Simulation summary

GGA-PBEsol predicts that Mg2NaKAs2 in P4mm (+3% biaxial strain in the (100) plane) (remark: doubtful) has an orientationally averaged effective hole mass (harmonic average) of 0.257 mₑ.

MACE-MPA-0+D3(BJ) (machine-learned potential) gives Al4GaP5 in Imm2 a lowest Γ-point phonon frequency excluding acoustic modes (imaginary reported as negative) of 85.60 cm^-1.

GGA-PBEsol predicts that rock-salt RbH in Fm-3m (-2% biaxial strain in the (001) plane) has an orientationally averaged effective hole mass (harmonic average) of 0.775 mₑ, a strain energy of 3.188 meV atom⁻¹ and a mean in-plane stress σ_∥ (positive = tensile) of -0.736 GPa.

PET-OMAD-S (machine-learned potential) predicts that SnInLi2 in Fm-3m (remark: without LO-TO splitting) has a highest phonon wavenumber at q = 0 (without LO–TO splitting) of 295 cm^-1.

MACE-MPA-0 (machine-learned potential) predicts that ZrSi3O8 in C2 has an atomic volume of 18.2 Å³/atom.

MACE-MPA-0 (machine-learned potential) gives hexagonal diamond Sn a G_VRH of 15.97 GPa, a Hill Young's modulus E_H of 42.14 GPa, an elastic stiffness coefficient c11 of 54.27 GPa, an elastic stiffness coefficient c12 of 30.83 GPa, an elastic stiffness coefficient c13 of 24.35 GPa and an elastic stiffness coefficient c33 of 86.87 GPa. When Sn (tetragonal (white tin), I41/amd) is measured, the Young's modulus is 53 GPa. When Sn (β, I41/amd) is measured, the shear modulus is 18.4 GPa (293 K).

GGA-PBE gives Mg4S2SeTe in P3m1 (remark: without LO-TO splitting) a highest phonon wavenumber at q = 0 (without LO–TO splitting) of 375 cm^-1.

LDA+SOC predicts that a two-dimensional (2D) nanosheet of PdTe2 (+2% biaxial strain in its plane) has an electron affinity of 4.41 eV.

r²SCAN predicts that In2Sc3N5 in R-3m (at 8 GPa) has a calculated lowest direct band-gap energy E_dir of 2.257 eV.

SevenNet-0 (machine-learned potential) predicts that NiCu2S3 in P-6m2 has a lowest Γ-point phonon frequency excluding acoustic modes (imaginary reported as negative) of -102.3 cm^-1.

vdW-DF-cx gives PtIrTa5Nb in Pmm2 an atomic volume of 16.9 Å³/atom.

rigid-ion Morse (force field) predicts that SnLi8O6 in R-3 (+2% biaxial strain in the (10-10) plane) has a strain energy of 4.355 meV atom⁻¹ and a mean in-plane stress σ_∥ (positive = tensile) of 3.939 GPa.